DFT results

product complex of the gas-phase protonolysis Sb(N(CH₃)₂)3 + CH₃OH → Sb(N(CH₃)₂)2(CH₃O) + HN(CH₃)₂, spin multiplicity 1; ωB97X-D3(BJ); antimony–nitrogen distance for the bond that the reaction cleaves 2.67 Å; Mayer bond index of the Sb-N bond that the reaction cleaves 0.16; hydrogen–oxygen distance for the bond that the reaction cleaves 2.57 Å; Mayer bond index of the H-O bond that the reaction cleaves 0.00; Sb–O distance (bond formed in the reaction) 1.99 Å; Mayer bond order of the Sb–O bond formed in the reaction 0.79